Simulation summary

Task: estimate the r2SCAN ΔSCF result for Ca on Y's site next to a vacancy of O in cubic Y2O3 [Ia-3] (charge +1, on the Y site with 6 O at 2.28 Å, atom: Ca with 5 O at 2.22 to 2.34 Å, part of the defect) (remark: such values missed their lab check, which had only other elements).
Answer: Ca 2p XPS chemical shift vs. Ca on the Y site (q = -1) 0.68 eV, Ca 2p BE shift due to initial-state effects, relative to the Ca-on-Y defect at q = -1 0.76 eV and final-state contribution to the Ca 2p core-level shift relative to Ca on the Y site in charge state -1 -0.08 eV

Q: What does HSE06 ΔSCF on r2SCAN geometries give for the $\mathrm{Y_{Al}}$–$\mathrm{Ca_{Al}}$ pair in α-alumina (charge -1, atom: Ca with 6 O at 2.06 to 2.34 Å, part of the defect) (remark: such values missed their lab check, which had only other elements)?
A: The Ca 2p XPS chemical shift vs. Ca on the Al site (q = -1) is 0.08 eV.